{"formula": "surface reaction CH2NC_ads → CH2_ads + CN_ads at the Al/Rh-terminated (110) surface of RhAl", "xc": "rev-vdW-DF2", "remark": "this method missed its lab check", "activation barrier from the adsorbed reactant [eV]": 0.68}